First-principles data

| formula | symmetry | system | method | remark | result |
|---|---|---|---|---|---|
| pristine Ru(0001) | - | N atom (bonded to 2 C and Si; one of 2 alike) of intact adsorbed SiH2(NEt2)2, coverage 0.63 per nm² | PBEsol ΔSCF on r2SCAN+rVV10 geometries | its lab check passed, but had no case like this; at best metastable, as a reacted form is lower | N 1s BE (vs. E_F, one-point calibration to experiment) 398.38 eV |
| CF3C(O)CHC(CF)O adsorbed on η2-CuAl(001) terminated by Al and Cu (axes b < c < a) | - | - | r2SCAN+rVV10//rev-vdW-DF2 | the same calculation in rev-vdW-DF2 missed its lab check | ΔE_form (ref. H2O(g), CH4(g), HF(g), H2(g)) 7.70 eV |
| Sb substituting for one Ni atom at a depth of 5.0 Å in Ni/Si-terminated NiSi(010) | - | axes b < a < c | RPBE on rescaled rev-vdW-DF2 geometries | the same calculation in rev-vdW-DF2 missed its lab check on pure metals | incorporation energy of Sb in place of Ni (Sb supplied by gaseous SbH3 minus 3/2 H2, removed atom added to the ferromagnetic Ni crystal) 3.38 eV |
| wurtzite AlN | P63mc | Ca on Al's site next to Sc on Al's site, charge 0, spin 1/2, about C1 symmetry, nucleus: Sc with 5 N at 2.01 to 2.88 Å, part of the defect, 4.0 Å from the atom with the most spin | r2SCAN on HSE06 geometries | transition-metal guests' couplings missed their lab check | ⁴⁵Sc isotropic hfc constant -0.44 MHz; ⁴⁵Sc dipolar hyperfine coupling constant T (A_∥ = a_iso + 2T) 0.26 MHz |
| a-GaZnO (Ga:Zn = 1:5) | - | O atom (neighbours Ga at 1.81 Å (which has 4 O), Ga at 1.86 Å (3 O), Zn at 1.98 Å (4 O); 3.56 Å from the defect) at an O vacancy holding one H (charge 0; as H on metal; the missing O was bonded to 1 Ga and 3 Zn; nearest metals Zn at 1.6 Å, Ga at 1.9 Å, Zn at 2.3 Å, Zn at 2.3 Å and Ga at 3.2 Å) | LAK on r2SCAN geometries | a learned potential made the glass; it may ionize in a larger cell; this form is never the stable one in HSE06 | atomic s spin population ρ_s in the PAW sphere 0.007 electrons; on-site p spin magnetisation within the PAW radius 0.051 electrons |
| cuprite Cu2O | - | substitutional Cl impurity at the O site, net spin 1 μB at charge 0 and 0 μB at charge -1, in a metastable form at charge 0 | DFT (r2SCAN) | it has rearranged away from the named sites; one charge is never the lowest (negative U); such energies were too low in their lab check | vertical luminescence energy for conduction-band electron capture, initial defect charge 0 0.39 eV; vertical electron photoionization energy of the defect in charge state -1 0.57 eV; vertical PL energy, valence band hole captured by the defect at q = -1 0.22 eV; E_abs for hole photoemission to the valence band from q = 0 (vertical) 0.40 eV |
| 4H-SiC | P6_3mc | substitutional O impurity at the C site complexed with a substitutional Sc impurity at the Si site, 4H polytype, charge 0, spin 1/2, on the hexagonal site of C and the quasi-cubic site of Si, about C1 symmetry | hybrid DFT (HSE06) | - | spin population summed over all C atoms 0.20 electrons; spin population summed over all O atoms 0.10 electrons; spin population summed over all Sc atoms 0.10 electrons; spin population summed over all Si atoms 0.60 electrons |
| polar orthorhombic (Pca21) ZrO2 with uncompensated vacancies on 3.12% of the O sites | - | (001) film at 0% biaxial strain, Zr32O62 cell, uniform polarization reversal with oxygen crossing the cation planes, through Pbcm | DFT-LDA | not checked against measurements | polarisation switching barrier 104.7 meV per formula unit; ΔE between final and initial polarization states, E_final − E_initial, with dopants kept on their original sites 2.5 meV per formula unit; P_s = ΔP/2 along the c axis 63.6 μC cm⁻² |
| Rh/Nb(110) (single adatom) | - | - | RPBE | the same calculation in r2SCAN+rVV10 missed its lab check on metal adatoms | adatom adsorption energy E_ads (gas-phase atom as zero, negative if bound) -5.631 eV |
| gaseous TeHMe | - | name: hydrido(methyl)tellurium | binary-encounter-Bethe (BEB) theory on G0W0 levels//ωB97X-D3(BJ) | not checked against measurements | Maxwellian electron-impact ionization rate coefficient at T_e = 2 eV 7.4e-16 m³/s; Maxwellian electron-impact ionization rate coefficient at T_e = 3 eV 4.3e-15 m³/s; Maxwellian electron-impact ionization rate coefficient at T_e = 5 eV 2.1e-14 m³/s; Maxwellian electron-impact ionization rate coefficient at T_e = 10 eV 8.6e-14 m³/s |
| β-Si3N4(0001) with F and NH coverages of 6.0 and 6.0 nm⁻², respectively | - | reaction Si* + F* + CH3SH(g) → Si(SCH3)* + HF(g) at a top Si atom (originally bonded to 3 N and 1 F), 1.50 nm² cell | rev-vdW-DF2//r2SCAN+rVV10 | not checked against measurements | ΔE_rxn for the ligand-uptake step 0.85 eV |
| hydroxylated monoclinic HfO2(001), with 7.6 bridging OH per nm² | - | Si atom (in Cl5Si2; bonded to 2 Cl and Si, and to 3 O of the surface) of the adsorbed product of the step O-H* + Si2Cl6 → O-Si(SiCl3)Cl2* + HCl (SiCl3 = trichlorosilyl), coverage 0.95 per nm² | r2SCAN+rVV10 | the product may have lower forms | Si-Cl bond length (min) 2.23 Å; max. Si-Cl bond distance 2.27 Å; Si-Si bond distance 2.39 Å; min. Si-O bond length (to surface) 1.72 Å; longest Si–O bond length to the surface 1.85 Å; height z (z = 0 at the top heavy atom of the adsorbate-free surface) 0.7 Å |
| Zn2SnO4 (P4122) with W on 3.12% of the Zn sites (7.7×10²⁰ cm⁻³) | - | periodic array of neutral dopants, site beside 6 O, at the undoped r2SCAN lattice, site symmetry 2, no spin-orbit coupling | TASK on r2SCAN geometries | not checked against measurements | host-core-aligned shift of the valence band maximum (VBM) with doping -0.027 eV; valence-band-edge spectral weight after doping 89 %; tungsten character of the valence band edge 0.1 %; valence band edge spin splitting (minority minus majority) 0.005 eV; dopant-induced CB edge shift (host-core reference) -0.040 eV; spectral weight retained by the conduction band edge 95 % |
| NH2N/Ir(100) adsorption system | - | - | r2SCAN+rVV10//rev-vdW-DF2 | the same calculation in rev-vdW-DF2 missed its lab check | formation energy ΔE_f with respect to gaseous NH3 and H2 0.80 eV |
| reaction Hf(CH3O)(MeCp)2(CH3)(NH)* + H* → Hf(CH3O)(MeCp)2(NH)* + CH4* on Hf/N-terminated HfN(100) | - | - | r2SCAN+rVV10//rev-vdW-DF2 | the same calculation in rev-vdW-DF2 missed its lab check; a much lower path may exist | energy barrier measured from the isolated adsorbed reactants 2.52 eV |
| TiC | Fm-3m | interstitial S, another low site, S takes a site of C and pushes that atom out, S next to 6 Ti and 3 C, host C displaced off the lattice sites, 0.03 Å from the nearest ideal C site | DFT (r2SCAN) | - | ħω_min of the three S normal modes (frozen host) 50 meV; S LVM energy (middle of 3 modes, fixed host) 52 meV; highest vibrational mode energy ħω of S (host atoms fixed) 54 meV |
| monoclinic ZrO2 | - | substitutional S impurity at the O site, charge +1, spin 1/2, on the O site with 3 Zr at a mean 2.09 Å, about C1 symmetry, nucleus: O with 3 Zr at 2.07 to 2.25 Å and 1 S at 2.34 Å, 2.34 Å from the atom with the most spin | DD-PBE0 on HSE06 geometries | this charge is never the stable one | isotropic hyperfine interaction with the oxygen-17 nucleus -51.4 MHz; ¹⁷O dipolar hyperfine coupling T (A∥ = a_iso + 2T) -45.4 MHz; ¹⁷O quadrupole coupling constant -3.25 MHz; N↑ − N↓ in the atom's Voronoi cell 0.273 electrons |
| 4H-SiC (P63mc) with Bi on 0.781% of the C sites (3.8×10²⁰ cm⁻³) | - | periodic array of neutral dopants, site beside 4 Si (hexagonal), at the undoped r2SCAN lattice, site symmetry 3m, no spin-orbit coupling | TASK on r2SCAN geometries | not checked against measurements; another form is close in energy, and other methods may prefer it; its carriers are neither clearly free nor bound | spin magnetic moment per dopant atom 0.63 Bohr magnetons; Bi local moment 0.01 Bohr magnetons; contribution of Bi's neighbours to the magnetic moment 0.06 Bohr magnetons |
| wurtzite-type AlN with magnesium substituted on 8.33% and zirconium on 8.33% of the cation sites | - | (0001) film at +3% biaxial strain, one quasi-random Al40Mg4Zr4N48 cell, uniform polarization reversal through the layered hexagonal structure | DFT-LDA | the same calculation in r2SCAN+rVV10 missed its lab check; real films switch at far lower fields | E_c (intrinsic, max. path slope, forward) 12.9 MV/cm; intrinsic E_c from the steepest slope of the path (backward) 13.0 MV/cm |
| Ti5Si3 | P6_3/mcm | vacancies created by randomly removing Ti atoms, 6.2 per 100 lattice sites, or 10% of the Ti sites, begun with parallel moments | DFT (PBEsol) | relaxed without spin | typical Si–Si nearest-neighbor distance 2.91 Å; typical shortest Si–Ti distance for each Si atom 2.53 Å; typical Ti–Ti nearest-neighbor distance 3.01 Å |
| ordered Hf0.5Zr0.5O2 | Pc | substitutional N impurity at the O site complexed with a substitutional N impurity at the O site, polar orthorhombic phase, Hf and Zr in alternate (001) planes, charge +3, spin 1/2, on the O site with 2 Hf and 1 Zr at a mean 2.11 Å and the O site with 2 Hf and 2 Zr at a mean 2.19 Å, about C1 symmetry, nucleus: N with 1 N at 1.17 Å, 2 Hf at 2.26 to 2.70 Å and 1 Zr at 2.42 Å, part of the defect and with the most spin | hybrid DFT (HSE06) | - | nitrogen-14 hyperfine interaction tensor eigenvalue closest to zero -15.0 MHz; ¹⁴N principal hyperfine coupling constant (middle by magnitude) -16.6 MHz; A(¹⁴N) principal value (largest in magnitude) 59.5 MHz; core-polarization contribution to the ¹⁴N isotropic hyperfine coupling constant -25.2 MHz |
| Ag atom dissolved interstitially in amorphous SiOCN with 11% H content | - | charge 0, mean over cells' lowest sites | PBEsol on r2SCAN geometries | not checked against measurements; the glass is a bond-switching model | dissolution energy relative to bulk Ag 2.44 eV; solution energy relative to an isolated Ag atom -0.65 eV |
| gas-phase abstraction by CH3 from Cu(N,N'-dimethylacetamidinate), giving Cu(CH3NC(CH3)NCH2) + CH4 | - | Me-amd: N,N'-dimethylacetamidinate | transition-state theory with Eckart tunneling on PBE0-D3(BJ)//ωB97X-D3(BJ) | not checked against measurements; overstated, as the saddle lies below the reactants | log10 k_HPL at 100 °C (k in cm³/molecule/s) -9.2; log10 k_HPL at 200 °C (k in cm³/molecule/s) -9.3; log10 k_HPL at 300 °C (k in cm³/molecule/s) -9.7; log10 k_HPL at 400 °C (k in cm³/molecule/s) -10.2 |
| Ge (Fd-3m) substitutionally doped with 1.4×10²¹ cm⁻³ O (3.12 at.%) | - | periodic array of neutral dopants, at the undoped r2SCAN lattice, site symmetry mm2, no spin-orbit coupling, conduction band edge taken at L | DFT (r2SCAN) | not checked against measurements; the host is distorted throughout the cell; another form is close in energy, and other methods may prefer it; its carriers are neither clearly free nor bound | energy separation of the Γ valley from the lowest conduction band minimum in the undoped crystal -0.061 eV; energy of the Δ valley (0.81 of the way from Γ to X) above the conduction band minimum in the undoped host 0.346 eV; (E_Δ − E_c)_doped − (E_Δ − E_c)_undoped for the conduction valley at k = 0.81 ΓX -0.233 eV |